Formula  System  Functional  Remark  r(C-H) [angstrom]  r(C-C) [angstrom]  Vertical distance above the highest heavy atom of the adsorbate-free surface [angstrom]
(101) face of alpha-cristobalite SiO₂ with 2.4 O-bound trimethylsilyl groups and 2.4 OH groups per square nanometre  C atom (in C7H6O; bonded to H and 2 C; one of 5 alike) of reacted benzaldehyde (turned into C8H9O (with CH3 from the slab, on Si)), at a coverage of 0.61/nm²  r2SCAN+rVV10  one of several forms of this termination; other products may be lower  1.08  1.39  -0.2